DFT results

HSE06 run on Fe4Pt in I4/m, Ga_{Pt} center, site fraction 1/5 finished: electronic DOS in a window of about ±0.4 eV centered on the Fermi energy = 0.312 states/eV per atom, spin polarization around the Fermi energy = -31.48 %, total spin moment per cell = 61.15 μ_B, maximum spin magnetic moment on a single atom = 3.169 μ_B
PBEsol run on V2Ru3Ir3 in Pm, neutral Ir vacancy (site 1 of 3), 32-atom cell finished: electronic DOS in a window of about ±0.4 eV centered on the Fermi energy = 0.957 states/eV per atom
PET-OMat-S (machine-learned potential) run on MgTi in P4/nmm, Mn_{Mg} center, site fraction 1/18 finished: substitutional energy = 0.73 eV
HSE06 run on Ti2W in P21/m, (010) surface, 4.5 Å thick film (remark: doubtful: it includes the strain energy of another functional's geometry) finished: surface energy σ = 2.31 J m-2
SCAN+rVV10 run on scheelite-type YVO4 in I41/a, In_{V} center, site fraction 1/4 finished: total spin moment per cell = 1.999 μ_B, maximum spin magnetic moment on a single atom = 0.572 μ_B
r²SCAN run on PtSe2 in R-3m, sheet, 5 layers finished: electron affinity χ = 4.73 eV
MS-B86bl run on Zn3S2Se in I-4m2, Cd_{Zn} center (next to 4 S), site fraction 1/15 finished: calculated widest band gap in the vicinity of the Fermi level = 2.059 eV, calculated energy of the lowest unoccupied state relative to the highest occupied state = 2.059 eV
HISS run on HfZrS2Se2 in Pm, sheet, 1 layer finished: calculated band-gap energy = 1.84 eV